Computed values

PET-OMAD-S (machine-learned potential) predicts that W<sub>2</sub>B<sub>3</sub> (Imm2) has a bulk modulus K of 309 GPa. SevenNet-0 (machine-learned potential) predicts that RuNi2Pt3 (Amm2) has a bulk modulus K of 228 GPa. PET-OMat-S (machine-learned potential) gives GaPd<sub>2</sub>GdSi<sub>2</sub> (Cmmm) a bulk modulus K of 112 GPa. DFT (PBEsol) gives RhLaMgSi<sub>2</sub> (F222) (remark: doubtful: it relaxed to a cell whose proportions differ from the given one's by over 8%) a bulk modulus K of 112 GPa.